Calculations on Al incorporated on the Ga sublattice (Al_Ga) (next to 4 Sb) in Ga₇P₂As₂Sb₃ (P1) (1 in 14) with vdW-DF3-opt1 (remark: doubtful: it includes the strain energy of another functional's geometry) yield a substitution energy of -0.07 eV. With HSE06 hybrid DFT, we obtain for Mo incorporated on the Ta sublattice (Mo_Ta) in Mg₂TaN₃ (C2/m) (1 in 6) (remark: doubtful: it includes the strain energy of another functional's geometry) a substitution energy of 3.30 eV.